- Mn3Au3O8 (R32): DFT (PBE) density of electronic states g(E) within roughly 0.4 eV on either side of the Fermi level 0.298 states/eV per atom, spin polarisation in the vicinity of the Fermi level -22.53 %, largest atomic spin magnetic moment 3.358 μB
- WMo2ReS8 (P3m1, no. 156): DFT-LDA density of electronic states g(E) within roughly 0.4 eV on either side of the Fermi level 0.258 states/eV per atom, largest atomic spin magnetic moment 0.000 μB